Simulation summary

| formula | space group | case | method | result |
|---|---|---|---|---|
| Cu₃PSe₄ | I4̄2m | Cr_Cu, 4d site at (0, 0.5, 0.25), at the chemical potential limit giving the lowest defect formation energy | r²SCAN with HSE06 band edges | formation energy with Fermi level at valence band top (charge +2) 2.12 eV; formation energy with Fermi level at valence band top (charge +1) 1.40 eV; formation energy with Fermi level at valence band top (charge 0) 2.05 eV; formation energy with Fermi level at valence band top (charge -1) 3.36 eV; formation energy with Fermi level at valence band top (charge -2) 4.58 eV |
| beta-BeO | - | Co_Be, in the growth limit that most favours this defect | r²SCAN with HSE06 band edges | formation energy with Fermi level at valence band top (charge +3) -0.51 eV; formation energy with Fermi level at valence band top (charge +2) -1.23 eV; formation energy with Fermi level at valence band top (charge +1) -0.84 eV; formation energy with Fermi level at valence band top (charge 0) 1.55 eV; formation energy with Fermi level at valence band top (charge -1) 7.80 eV; formation energy with Fermi level at valence band top (charge -2) 15.88 eV |